Computed values

## non-crystalline In-Zn oxide of metal composition In:Zn = 1:5, Zn atom (with a share of the trapped electrons; neighbours O at 1.97, 2.04 and 2.10 Å; nearest metal Zn at 2.58 Å; 1.64 Å from the defect) at an O vacancy with one H 2.2 Å away (charge -1; as H on metal; the missing O was bonded to 4 Zn; the metals nearest to the vacant site are Zn at 1.6 Å, Zn at 1.6 Å, Zn at 1.9 Å, Zn at 2.3 Å and Zn at 3.4 Å)
LAK on r²SCAN geometries results
remark: such values missed their lab check; a learned potential made the glass; it may ionize in a larger cell; metals trap two of the electrons, and in HSE06 such forms are almost never as stable as charge +1
C_Q (e²qQ/h) of ⁶⁷Zn: -18.6 MHz
asymmetry parameter of the nuclear quadrupole interaction: 0.42